Computed values

formula, space group, case, method, remark, result
single Hf atom on free-standing ML 1H-TaS2 with one empty S column, -, "adsorption geometry, 46-atom sheet under periodic boundary conditions", rev-vdW-DF2, -, work function Φ from the vacuum level on the atom's side 5.25 eV
pseudomorphic Ag film on Rh(111), -, θ = 1 ML, r2SCAN+rVV10, the slab's magnetism may be an artefact, "surface work function 4.82 eV; d_min between first-ML atoms and substrate Rh 2.86 angstrom; mean Bader charge per first-layer atom 0.01 e; top-layer spin magnetic moment per atom (Hirshfeld, absolute value) 0.00 μB; d-band center of the top layer relative to the Fermi level -4.44 eV"
S/NiAl(110) with 1.1 S atoms nm⁻² adsorbed on the originally clean surface, -, surface unit cell of 0.92 nm², rev-vdW-DF2//r2SCAN+rVV10, r2SCAN+rVV10 missed its lab check on level shifts, surface work function 4.95 eV; change in surface work function compared with the surface before modification 0.07 eV
NH3/Mo(321), -, 1.11 nm² surface supercell, rev-vdW-DF2, "a forced packing, past saturation", eΦ at an adsorbate coverage of 10.8 per nm² 2.56 eV; average net Bader charge on each adsorbate at 10.8 nm^-2 -0.13 e
cubic elemental tantalum, Im-3m, "free-standing (100) slab, 1.16 nm thick,, 7-layer slab", RPBE on rescaled r2SCAN geometries, this method missed its lab check on elements' work functions, Φ 3.67 eV
initially clean Pt(111) after adsorption of 5.0 O atoms per nm², -, surface unit cell of 0.80 nm², rev-vdW-DF2//r2SCAN+rVV10, r2SCAN+rVV10 missed its lab check on level shifts; r2SCAN+rVV10's magnetism here may be an artefact, surface work function 6.12 eV; change in surface work function compared with the surface before modification 0.19 eV
adlayer of EtCp on Al/Co-terminated CoAl(110), -, 1.6 nm² surface supercell, rev-vdW-DF2, -, eΦ at an adsorbate coverage of 0.6 per nm² 4.42 eV; average net Bader charge on each adsorbate at 0.6 nm^-2 -1.04 e; eΦ at an adsorbate coverage of 1.3 per nm² 4.05 eV; average net Bader charge on each adsorbate at 1.3 nm^-2 -1.10 e; eΦ at an adsorbate coverage of 1.9 per nm² 3.83 eV; average net Bader charge on each adsorbate at 1.9 nm^-2 -0.88 e
adlayer of Cp on N-terminated ε-TaN(10-11), -, 1.12 nm² surface supercell, rev-vdW-DF2, "a forced packing, past saturation", eΦ at an adsorbate coverage of 4.5 per nm² 3.73 eV; average net Bader charge on each adsorbate at 4.5 nm^-2 -0.48 e
O adlayer on the Si-terminated C54 TiSi2(111) surface, -, 1.36 nm² surface supercell, rev-vdW-DF2, the surface itself rearranges; lies above a mixture of thinner and denser layers in rev-vdW-DF2, eΦ at an adsorbate coverage of 2.2 per nm² 4.86 eV; average net Bader charge on each adsorbate at 2.2 nm^-2 -1.46 e; eΦ at an adsorbate coverage of 4.4 per nm² 4.92 eV; average net Bader charge on each adsorbate at 4.4 nm^-2 -1.48 e; eΦ at an adsorbate coverage of 6.6 per nm² 5.27 eV; average net Bader charge on each adsorbate at 6.6 nm^-2 -1.49 e
"N(CH3)2(ads) layer on HfSi(210) (Si-term., b < c < a)", -, 1.07 nm² surface supercell, rev-vdW-DF2, -, eΦ at an adsorbate coverage of 0.9 per nm² 4.19 eV; average net Bader charge on each adsorbate at 0.9 nm^-2 -0.49 e; eΦ at an adsorbate coverage of 1.9 per nm² 4.05 eV; average net Bader charge on each adsorbate at 1.9 nm^-2 -0.50 e; eΦ at an adsorbate coverage of 2.8 per nm² 3.98 eV; average net Bader charge on each adsorbate at 2.8 nm^-2 -0.51 e
pseudomorphic Mg film on Ti(0001), -, θ = 3 ML, r2SCAN+rVV10, the slab's magnetism may be an artefact, "surface work function 3.94 eV; d_min between first-ML atoms and substrate Ti 3.06 angstrom; top-layer spin magnetic moment per atom (Hirshfeld, absolute value) 0.00 μB"
cubic aluminium, Fm-3m, "free-standing (110) slab, 1.83 nm thick,, 13-layer slab", RPBE on rescaled r2SCAN geometries, this method missed its lab check on elements' work functions, Φ 4.02 eV
F/TiN(100) with 22.4 F atoms nm⁻² adsorbed on the originally clean surface, -, surface unit cell of 0.71 nm², RPBE//r2SCAN+rVV10, "a rebuilt layer, which a real surface needn't reach; the slab may be too thin", surface work function 7.27 eV; change in surface work function compared with the surface before modification 4.64 eV
NH* on Al-terminated θ-CuAl2(001), -, 1.46 nm² surface supercell, rev-vdW-DF2, -, eΦ at an adsorbate coverage of 0.7 per nm² 3.85 eV; average net Bader charge on each adsorbate at 0.7 nm^-2 -1.67 e; eΦ at an adsorbate coverage of 2.7 per nm² 3.24 eV; average net Bader charge on each adsorbate at 2.7 nm^-2 -1.67 e; eΦ at an adsorbate coverage of 5.5 per nm² 2.47 eV; average net Bader charge on each adsorbate at 5.5 nm^-2 -1.69 e
cubic metallic silver, Fm-3m, "free-standing (111) slab, 3.08 nm thick,, 13-layer slab", RPBE on rescaled r2SCAN geometries, this method missed its lab check on elements' work functions, Φ 4.17 eV
adlayer of IrCp on Ir(211), -, 1.82 nm² surface supercell, rev-vdW-DF2, -, eΦ at an adsorbate coverage of 2.2 per nm² 3.81 eV; average net Bader charge on each adsorbate at 2.2 nm^-2 0.03 e; eΦ at an adsorbate coverage of 2.7 per nm² 3.79 eV; average net Bader charge on each adsorbate at 2.7 nm^-2 0.01 e; eΦ at an adsorbate coverage of 3.3 per nm² 3.60 eV; average net Bader charge on each adsorbate at 3.3 nm^-2 0.00 e
adlayer of dmpd on Ru(10-15), -, "1.69 nm² cell, dmpd: 2,4-dimethylpentadienyl", rev-vdW-DF2, -, eΦ at an adsorbate coverage of 0.6 per nm² 4.40 eV; average net Bader charge on each adsorbate at 0.6 nm^-2 -0.45 e; eΦ at an adsorbate coverage of 1.2 per nm² 4.01 eV; average net Bader charge on each adsorbate at 1.2 nm^-2 -0.50 e; eΦ at an adsorbate coverage of 1.8 per nm² 3.78 eV; average net Bader charge on each adsorbate at 1.8 nm^-2 -0.50 e
"Li adatom on a free-standing graphene sheet with a C monovacancy edged by 3 N dopants, one on each rim site", -, "adsorption geometry, 71-atom sheet under periodic boundary conditions", r2SCAN+rVV10, -, work function Φ from the vacuum level on the atom's side 3.96 eV
WC, P-6m2, "free-standing 0.51 nm thick (10-10) film, 4 atomic layers, unlike faces with the top one C-terminated", PBEsol on rescaled r2SCAN geometries, this method missed its lab check on elements' work functions, work function Φ averaged over both faces 5.39 eV
pseudomorphic Mo film on Nb(100), -, θ = 3 ML, r2SCAN+rVV10, -, "surface work function 3.83 eV; d_min between first-ML atoms and substrate Nb 2.78 angstrom; mean Bader charge per first-layer atom -0.27 e; top-layer spin magnetic moment per atom (Hirshfeld, absolute value) 1.05 μB; d-band center of the top layer relative to the Fermi level -0.03 eV"
pseudomorphic Ti film on Os(0001), -, θ = 2 ML, r2SCAN+rVV10, -, "surface work function 4.37 eV; d_min between first-ML atoms and substrate Os 2.65 angstrom; top-layer spin magnetic moment per atom (Hirshfeld, absolute value) 1.05 μB; d-band center of the top layer relative to the Fermi level 1.35 eV"
cubic cobalt disilicide, Fm-3m, "free-standing (111) slab, 1.23 nm thick,, slab of 12 atomic layers cleaved to leave Si 0.77 Å above the underlying Co plane on each face, upper face carrying an ordered array of 8.2 F adatoms per nm²", PBEsol on rescaled r2SCAN geometries, this method missed its lab check on elements' work functions, work function Φ averaged over both faces 5.93 eV
NH2 adlayer on the Ni/Si-terminated NiSi(111) surface, -, 1.16 nm² surface supercell, rev-vdW-DF2, the surface itself rearranges; at best metastable in rev-vdW-DF2, eΦ at an adsorbate coverage of 13.8 per nm² 2.70 eV; average net Bader charge on each adsorbate at 13.8 nm^-2 -0.74 e
overlayer of OH on the Si-terminated hexagonal MoSi2(10-11) surface, -, 1.07 nm² surface supercell, rev-vdW-DF2, the surface itself rearranges, eΦ at an adsorbate coverage of 3.7 per nm² 4.63 eV; average net Bader charge on each adsorbate at 3.7 nm^-2 -0.80 e; eΦ at an adsorbate coverage of 7.5 per nm² 4.12 eV; average net Bader charge on each adsorbate at 7.5 nm^-2 -0.81 e; eΦ at an adsorbate coverage of 11.2 per nm² 4.24 eV; average net Bader charge on each adsorbate at 11.2 nm^-2 -0.81 e